r2SCAN+rVV10 predicts that C₅H₁₀Cl₃MoO₂ in P1̄ has a depth of the opposite-spin VBM below the overall VBM of 1.43 eV and a width of the fully spin-polarized energy window above the CBM of 0.19 eV.

DFT (r2SCAN) predicts that Mg₂PtCu in P4/mmm has an average volume per atom of 15.3 Å^3/atom.

r2SCAN+rVV10 predicts that Cs₅AcO₄ in C2/m has an effective electron mass in the b direction of 0.42 m₀, an electron effective mass me* at 6° from c of 0.43 m₀ and a CB effective mass me* at 6° from the a* direction of 0.51 m₀.

r2SCAN+rVV10 predicts that C₂₀H₃₀Cl₂MnN₈O₄ in P1̄ has a principal EFG component Vzz at the Mn site of -5.51 ×10²¹ V/m², a Mn quadrupolar asymmetry parameter ηQ of 0.45, an absolute value of the nuclear quadrupole coupling constant of manganese of 44.0 MHz, a maximum manganese nuclear quadrupole resonance (NQR) frequency of 12.7 MHz, a principal EFG component Vzz at the Cl site of -3.90 ×10²¹ V/m² and a Cl quadrupolar asymmetry parameter ηQ of 0.74.

DFT (r2SCAN) predicts that Ti2Ni2GeSb in I-42d has an average interband ε₂ between 800 and 2500 nm of 2.8.

r2SCAN+rVV10 shifted to the HSE06 gap predicts that Ba₂UPuS₆ in P2₁/c has a RI at 589 nm (almost normal to the bc plane) of 2.80, a refractive index nb at 589 nm of 2.86 and a 589 nm refractive index for polarization 5° off the c-axis of 3.08.

DFT (r2SCAN) gives YFeSi in Pnma a number of electrons in occupied 4d states per Y atom of 2.3, an occupied Y 4d band center relative to the Fermi level of -2.40 eV, a number of electrons in occupied 3d states per Fe atom of 6.7, an occupied Fe 3d band center relative to the Fermi level of -2.76 eV, a number of electrons in occupied 3p states per Si atom of 3.3 and an occupied Si 3p band center relative to the Fermi level of -2.90 eV.

r2SCAN+U gives Cu₂MnO₅ in P1̄ an effective hole mass along a direction 20° from the a axis of 2.8 m₀, a hole eff. mass (13° from [110]) of 6.7 m₀ and a hole effective mass mh* at 3° from the (001) normal of 47 m₀.